DyCrO3 (space group Pnma) was studied in r2SCAN+U, where its bulk modulus equals 211 GPa.
Zr2TaC3 (space group I4/mmm) was studied in r2SCAN meta-GGA, where its bulk modulus equals 263 GPa.
Nd4HgS2 (space group R-3m) was studied in r2SCAN meta-GGA, where its bulk modulus equals 59 GPa.
Within r2SCAN+rVV10, SbTeSe₄ (space group P1̄) is found to have a bulk modulus of 10 GPa.